{"formula": "hexagonal TaWCo6", "sg": "P-6m2", "case": "-0.75% biaxial strain parallel to (11-20)", "xc": "PET-OMat-S (machine-learned potential)", "energy relative to the unstrained structure [meV per atom]": 1.945, "average in-plane stress (σxx + σyy)/2 (tensile > 0) [GPa]": -3.563}
{"formula": "anti-CdCl2-type Cs2O", "case": "-2.25% biaxial strain parallel to (0001)", "xc": "RPBE", "remark": "doubtful: it relaxed to a cell whose proportions differ from the given one's by over 8%", "energy relative to the unstrained structure [meV per atom]": 3.488, "average in-plane stress (σxx + σyy)/2 (tensile > 0) [GPa]": -0.506}